DFT results

We ran r2SCAN+rVV10 on P substituting for Ti at the coincidence interface of C54 TiSi2(001) with two sheets of graphene (one solute atom per 0.59 nm², matched at 1:4 surface cells, rotated by 0.1°, graphene strained by -2.8% and -3.4%, with a the shortest axis and c the longest) (remark: not checked against measurements; an idealized interface, with no sites tried inside the graphene; may depend strongly on the coverage; the fracture surfaces are metastable) and found that its free-surface segregation energy from a substitutional site in bulk TiSi2 (negative if bound) (solute on the TiSi2 fracture surface) is -3.85 eV.